WMoP2Cl2 (space group P-6m2), P = 1.5 GPa | DFT-r2SCAN | density of states within about 0.2 eV of the Fermi energy: 0.641 states/eV per atom
VNbS<sub>4</sub>, two-dimensional structure | DFT-PBE | density of states within about 0.2 eV of the Fermi energy: 0.448 states/eV per atom | DOS spin polarization near E<sub>F</sub>: -28.07 % | largest atomic spin magnetic moment: 1.035 μ_B
TiNbCo<sub>4</sub>Al<sub>2</sub> (space group Pmm2, #25), uniaxial strain ∥ [001]: -2% | DFT-PBEsol | density of states within about 0.2 eV of the Fermi energy: 0.901 states/eV per atom | strain energy: 1.860 meV atom⁻¹ | uniaxial normal stress (compression negative): -2.390 GPa
SnVS<sub>4</sub>, two-dimensional structure | LDA (VWN) | density of states within about 0.2 eV of the Fermi energy: 0.516 states/eV per atom | DOS spin polarization near E<sub>F</sub>: 13.46 % | largest atomic spin magnetic moment: 0.344 μ_B
Hf<sub>2</sub>ZrCN<sub>2</sub> (space group P-3m1, #164), uniaxial strain ∥ [0001]: +1% | DFT-PBEsol | density of states within about 0.2 eV of the Fermi energy: 0.271 states/eV per atom | strain energy: 1.423 meV atom⁻¹ | uniaxial normal stress (compression negative): 3.925 GPa
Pd<sub>2</sub>Si (space group P6<sub>3</sub>/mmc, #194) | DFT (LDA) | density of states within about 0.2 eV of the Fermi energy: 0.443 states/eV per atom
CuC<sub>6</sub> (space group P6/mmm, #191) | r2SCAN+SOC (remark: doubtful: it relaxed to a cell whose proportions differ from the given one's by over 8%) | density of states within about 0.2 eV of the Fermi energy: 0.286 states/eV per atom
CoPdF<sub>4</sub> (space group Cmmm, #65), (001) biaxial strain, ε = +1% | DFT-PBE | density of states within about 0.2 eV of the Fermi energy: 1.175 states/eV per atom | DOS spin polarization near E<sub>F</sub>: -56.40 % | largest atomic spin magnetic moment: 2.588 μ_B | strain energy: 0.538 meV atom⁻¹ | mean biaxial stress (tension positive): 1.004 GPa